Crystal, Space group, Functional, D_calc [g/cm^3], Energy above the convex hull of competing phases [meV atom⁻¹]
Fe7Ca3O13, Cm, r²SCAN+U, 3.34, 109